First-principles data

When Bi2Se2S in R3m (at T = 300 K) is calculated with r2SCAN+rVV10, the lattice thermal conductivity along the a axis is 2.6 W m⁻¹ K⁻¹, the lattice thermal conductivity κl in the b direction is 2.6 W m⁻¹ K⁻¹ and the c-axis lattice thermal conductivity is 0.76 W m⁻¹ K⁻¹.